PBE+U run on VZnF5 [#15] finished: magnetic moment = 0.3 μB/atom